Formula, Symmetry, Theory, Result
BaAgAs(001) surface, P4/nmm, r2SCAN meta-GGA, γ_surf 0.30 J/m²
ATO framework of SiO₂ with CH₂ at 6 bridging sites, -, PBE perturbation theory, refractive index 1.539